First-principles data

HSE06 + SOC predicts that the junction between Si0.25Ge0.75 and Si0.40625Ge0.59375 on Si0.25Ge0.75(001) has an electron barrier from the first layer into the second of -0.167 eV, a hole barrier from the first layer into the second of 0.102 eV, a calculated first layer's gap of 0.925 eV and a calculated second layer's gap of 0.860 eV.
r²SCAN predicts that the Mg/InAlAs2(110) interface has an interface energy of -0.59 J/m².